1. CaSiO3 [Cmcm]: DFT (r2SCAN) lowest optical phonon frequency at Γ (imaginary shown as negative) 184.7 cm^-1, average κ$_{L}$ at 300 K 24.64 W/mK, directionally averaged lattice thermal conductivity at 300 K without isotope scattering 25.06 W/mK [lab value: CaSiO3 (wollastonite, P-1): thermal conductivity = 2.6 W/(m K) (ceramic)]
2. tetragonal HfCuGa$_{2}$ [P4/mmm, No. 123]: hybrid DFT (HSE06) DOS near E$_{F}$ (about ±0.2 eV) 0.236 states/eV per atom, average v$_{F}$ 8.902 10⁵ m/s, shear modulus (VRH average) 73.33 GPa, E$_{VRH}$ 182.8 GPa, C$_{11}$ 194.8 GPa, C$_{12}$ 84.70 GPa
3. orthorhombic Mg$_{4}$ZnO$_{5}$ [Immm, No. 71], 2 GPa: DFT (r2SCAN) maximum first-shell bond length around magnesium 2.099 Å, relative volume variation -1.112 %
4. Au2Ca2BiSb [P-4m2]: hybrid DFT (HSE06) theoretical electronic band gap 0.00 eV
5. tetragonal VCrNi$_{8}$ [P4/m, No. 83], under biaxial strain of +1.2% in the (001) plane: DFT (r2SCAN) DOS near E$_{F}$ (about ±0.2 eV) 1.204 states/eV per atom, ΔE vs. the undeformed cell 2.283 meV per atom, average in-plane stress (tensile positive) 2.871 GPa
6. MgZnSe2 [P3m1]: DFT-PBEsol theoretical smallest direct gap 1.571 eV
7. rhombohedral InGaAs$_{2}$ [R$\bar{3}$m, No. 166]: PET-OMat-S (machine-learned potential) frequency of the highest optical mode at Γ in the computed cell 248.2 cm^-1
8. RbKH2Cl4 [I422]: PET-OMat-S+D3(BJ) (machine-learned potential) aggregate shear-wave velocity V$_{S}$ 1.798 km s⁻¹, Debye temperature derived from elastic moduli 205.0 K
9. InGaAlBAs4 [I-4]: HISS theoretical electronic band gap 1.88 eV
10. orthorhombic Hf$_{2}$ZrAl$_{3}$ [Cmmm, No. 65]: hybrid DFT (HSE06) formation energy per atom -0.42 eV/atom
11. tetragonal Pt$_{2}$AgGa [P4/mmm, No. 123]: LAK volume 16.4 Å^3/atom
12. hexagonal HfTiNi$_{6}$ [P$\bar{6}$m2, No. 187]: DFT (r2SCAN) formation energy per atom -0.46 eV/atom